Formula, Space group, Functional, Mixing enthalpy with respect to Immm Ca3ScNSb2 and Immm Ca3ScNBi2 [meV per atom]
Ca6Sc2N2Bi3Sb, C2, DFT-r2SCAN, 0.705